First-principles data

With one-shot HSE06 on r2SCAN+rVV10 orbitals and geometries, we obtain for a freestanding (111)-oriented Hf0.5Zr0.5O2 thin film 6 cation layers thick, cut from the ferroelectric orthorhombic Pca2_1 phase (polar axis c, Hf and Zr in alternate planes, 1×2 cell, with 2 × (OH⁻ added on the positive face and H⁺ added on the negative face), doped with 2 Y for Hf and 1 O vacancy per 91 Å² cell, dopants in the outermost cation layer at the polarization's positive face) (remark: not checked against measurements; includes a lasting rearrangement of the host) a dissolution energy of bixbyite Y2O3 with displaced host cations forming monoclinic HfO2 of -1.134 eV per Y.

With r2SCAN on r2SCAN+rVV10 geometries, we obtain for a free-standing (110) film of 6 cation layers cut from rutile (P42/mnm) TiO2 (2×1 cell, bare, doped with 2 Y for Ti and 1 O vacancy per 38 Å² cell, dopants in the outermost cation layer) (remark: not checked against measurements; includes a lasting rearrangement of the host) a solution energy (taking up bixbyite Y2O3 and giving off rutile TiO2) of 0.380 eV per Y and a change in vacuum-level offset upon doping (face nearer the dopants minus far face) of -0.59 eV.